Formula	System	Method	Remark	Result
β-gallium sesquioxide	interstitial Al atom, q = +3, without phonon-carrier scattering, orientational average	r2SCAN + T-matrix and Boltzmann transport	this method missed its lab check on dopants that give free carriers; the defect's scattering is probably a little low	concentration of defects at which the phonon thermal conductivity at room temperature falls by 10% 1.7e+19 per cm³; concentration of defects at which the phonon thermal conductivity at room temperature falls by 50% 2.8e+20 per cm³
cleavage of the Si–O bond in Si(OH)$_3$-OH by aqueous HF$_2$⁻	6 additional explicit H₂O, etchant at 1 mol L⁻¹, associative reaction path	ωB97M-V/SMD//B3LYP-D4	this method missed its lab check; in ωB97M-V/SMD it lies below a neighboring minimum, so is no barrier from that side	ΔG of TS2 vs. separated reactants (H transfer, 25 °C) 38.7 kJ/mol
splitting of the silicon model compound SiF$_3$-SiH$_2$F at the Si-Si bond by the HF$_2$⁻ anion in water	associative alternative to the lowest reaction path identified, at 1 M etchant with 3 more explicit waters	ωB97M-V/SMD//B3LYP-D4	this method missed its lab check	maximum Gibbs energy rise from the reactants or any minimum to a later transition state at 25 °C 61.8 kJ/mol
non-crystalline Ga-Zn oxide of metal composition Ga:Zn = 1:2	O atom (bonded to 2 Ga and 1 Zn; 2.81 Å from the defect) at interstitial H (charge -1; as H on metal; nearest metals Ga at 1.6 Å, Ga at 2.4 Å, Zn at 3.0 Å, Zn at 3.2 Å and Zn at 3.3 Å)	LAK on r2SCAN geometries	such values missed their lab check; a learned potential made the glass; usually not the lowest form at this charge; includes a lasting rearrangement of the glass	electric quadrupole coupling constant C_Q of the O-17 nucleus 4.38 MHz
gaseous ScEt2(NH2)⁺	doublet, cation of: amidodiethylscandium	ωB97X-D3(BJ)	-	Sc partial atomic charge (Hirshfeld) 0.70 e; least positive Hirshfeld charge on one ethyl ligand 0.02 e; most positive Hirshfeld charge on one ethyl ligand 0.42 e; net Hirshfeld charge on the amido (NH2) group -0.14 e; spin population (Hirshfeld) of the scandium atom 0.13; lowest Hirshfeld spin population on one ethyl ligand 0.01
a-InGaZnO (In:Ga:Zn = 2:1:3)	O atom (of a hydroxyl; neighbours Zn at 2.00 Å (which has 4 O), Zn at 2.04 Å (4 O), In at 2.46 Å (6 O); H at 0.995 Å; 1.0 Å from the defect) at interstitial H (charge +1; as a hydroxyl; nearest metals Zn at 2.5 Å, Zn at 2.5 Å, Zn at 2.6 Å, In at 2.7 Å and In at 3.2 Å)	LAK with a full core hole on r2SCAN geometries	such values missed their lab check; a learned potential made the glass; includes a lasting rearrangement of the glass	chemical shift of the O K absorption edge onset vs. the same atom with the defect absent 2.01 eV; shift of the intensity-weighted mean energy of the O K-edge absorption vs. the same atom with the defect absent 1.23 eV
gaseous triplet PtH(CH3)2(PH2)	-	ωB97X-D3(BJ)	a species has a lower, rearranged form; a species is a high-lying triplet, not what would really form	molecular dipole moment 1.57 D
gaseous Fe(CO)3(PF3)	name: tricarbonyl(trifluorophosphine)iron	G0W0@ωB97X-D3(BJ)//ωB97X-D3(BJ)	not checked against measurements; a ground state's spin is unsure	binding energy of the occupied level numbered 19 from the HOMO, degenerate sets counted once 19.3 eV; binding energy of the occupied level numbered 20 from the HOMO, degenerate sets counted once 19.6 eV; binding energy of the occupied level numbered 21 from the HOMO, degenerate sets counted once 22.5 eV; binding energy of the occupied level numbered 22 from the HOMO, degenerate sets counted once 35.2 eV; binding energy of the occupied level numbered 23 from the HOMO, degenerate sets counted once 38.2 eV; binding energy of the occupied level numbered 24 from the HOMO, degenerate sets counted once 39.7 eV